Al2InGaSb4 (P-42m) by WC (remark: doubtful: it includes the strain energy of another functional's geometry) → energy of mixing from Al3InSb4 and InGa3Sb4 in the P-43m structure 2.412 meV/atom
Ga2InAlSb4 (P-42m) by optB88-vdW (remark: doubtful: it includes the strain energy of another functional's geometry) → energy of mixing from Al3InSb4 and InGa3Sb4 in the P-43m structure 2.942 meV/atom